At the HISS level, N on O's site in amorphous In-Ga oxide (In:Ga = 1:5) (at an O site originally bonded to Ga at 1.87 Å, Ga at 1.89 Å, In at 2.13 Å) (remark: a learned potential made the glass; not checked against measurements, and a related check on crystals missed; a single hole may be bound too weakly; one site in one model) shows a donor level (1+/0) below E$_{c}$ of 1.45 eV, an acceptor level (0/1−) below E$_{c}$ of 1.56 eV, a donor level (1+/0) above E$_{v}$ of 2.59 eV and an acceptor level (0/1−) above E$_{v}$ of 2.48 eV.